Simulation summary

Task: estimate the r2SCAN result for amorphous titanium-copper-zirconium-nitrogen (53 at.% Ti, 17 at.% Cu, 5 at.% Zr and 25 at.% N) (remark: a learned potential made the glass).
Answer: density 5.550 g/cm³, mean coordination 10.824, mean bond length 2.657 Å and formation energy -0.852 eV/atom

Task: estimate the HSE06 result for carbon at an interstitial site (C_i) in amorphous SiO2 (mean over sites) (remark: this method failed its lab check; a learned potential made the glass; HSE06 spreads holes too much in silica).
Answer: transition level above valence band (+2/+1) 2.83 eV, transition level below conduction band (+2/+1) 4.66 eV, transition level above valence band (+1/0) 2.59 eV, transition level below conduction band (+1/0) 4.90 eV, transition level above valence band (0/-1) 6.01 eV and transition level below conduction band (0/-1) 1.49 eV